Computed values

When the Vac_S^0 defect in Ga2SSe2 (Cm) (30-atom supercell) is calculated with PBEsol, the calculated maximum bandgap in the neighbourhood of the Fermi energy is 0.216 eV and the calculated HOMO-LUMO gap is 0.000 eV.
We ran SOGGA on the H_O defect (6-fold site) in Ta2SrBa3O9 (P-3m1) (1/27 substitution) and found that its calculated maximum bandgap in the neighbourhood of the Fermi energy is 3.463 eV and its calculated HOMO-LUMO gap is 0.000 eV.
We ran GFN1-xTB (tight binding) on the P_C defect (site 3 of 3) in ordered Ge0.75Si0.25C (Cm) (1/16 substitution) and found that its calculated maximum bandgap in the neighbourhood of the Fermi energy is 0.400 eV and its calculated HOMO-LUMO gap is 0.000 eV.
When ordered Sc0.5In0.5N (Pmma) is calculated with TASK, the calculated maximum bandgap in the neighbourhood of the Fermi energy is 1.667 eV and the calculated HOMO-LUMO gap is 1.667 eV.
We ran RS-DDH on the O_i^0 defect in ordered CdS0.6Se0.4 (Imm2) (30-atom supercell) and found that its calculated maximum bandgap in the neighbourhood of the Fermi energy is 1.650 eV and its calculated HOMO-LUMO gap is 1.650 eV.
We ran PBEsol0 on the Vac_Te^0 defect in ZnBeSeTe (Pmm2) (32-atom supercell) and found that its calculated maximum bandgap in the neighbourhood of the Fermi energy is 2.966 eV and its calculated HOMO-LUMO gap is 2.966 eV.
When the Mg_Ti defect in tetragonal barium titanate (P4mm) (12.5% Mg substitution) is calculated with DD-r2SCANH, the calculated maximum bandgap in the neighbourhood of the Fermi energy is 3.412 eV and the calculated HOMO-LUMO gap is 0.000 eV. In the lab, undoped BaTiO3 (tetragonal, P4mm) shows a band gap of 3.2 eV.
We ran DD-r2SCANH on CoLaN3 (P-1) and found that its calculated maximum bandgap in the neighbourhood of the Fermi energy is 1.176 eV and its calculated HOMO-LUMO gap is 1.176 eV.
We ran PBEsol on Al2InAs3 (P3m1) and found that its calculated maximum bandgap in the neighbourhood of the Fermi energy is 0.778 eV and its calculated HOMO-LUMO gap is 0.778 eV.
When the Nb_Si defect in beta-cristobalite silica (I-42d) (1/16 substitution) is calculated with DD-r2SCANH (remark: doubtful), the calculated maximum bandgap in the neighbourhood of the Fermi energy is 5.747 eV. Measurements on undoped SiO2 (quartz, P3121) find a band gap of 9.0 eV (approximate).
When the Vac_Hg^0 defect in SnHgK2Se4 (I-42m) (32-atom supercell) is calculated with LDA, the calculated maximum bandgap in the neighbourhood of the Fermi energy is 1.298 eV and the calculated HOMO-LUMO gap is 0.000 eV. Experiment gives undoped SnHgK2Se4 (tetragonal) a band gap of 2.01 eV.
When the Vac_Sc^0 defect (site 2 of 4) in AlIn3Sc4N8 (R3m) (48-atom supercell) is calculated with DD-r2SCANH (remark: doubtful: the moment doesn't fit the electron count, so bands are partly filled on this k-mesh), the calculated maximum bandgap in the neighbourhood of the Fermi energy is 1.965 eV, the calculated HOMO-LUMO gap is 0.000 eV, the total spin moment ms of the cell is 1.889 Bohr magnetons and the highest spin moment of any atom is 0.387 Bohr magnetons.
We ran r2SCAN on CdK2AsH (P21/m) and found that its calculated maximum bandgap in the neighbourhood of the Fermi energy is 1.436 eV and its calculated HOMO-LUMO gap is 1.436 eV.
We ran HSE06 on the Mn_Fe defect in AlFeRuTa (F-43m) (1/8 substitution) (remark: doubtful) and found that its calculated maximum bandgap in the neighbourhood of the Fermi energy is 1.018 eV, its total spin moment ms of the cell is 0.250 Bohr magnetons and its highest spin moment of any atom is 0.023 Bohr magnetons.
We ran r2SCAN on a neutral H interstitial in Sc5AlN6 (Cmmm) (24-atom cell) and found that its calculated maximum bandgap in the neighbourhood of the Fermi energy is 0.680 eV and its calculated HOMO-LUMO gap is 0.000 eV.
When Mg3Cd2Zn3O8 (Cm) is calculated with M05-2X, the calculated maximum bandgap in the neighbourhood of the Fermi energy is 5.276 eV and the calculated HOMO-LUMO gap is 5.276 eV.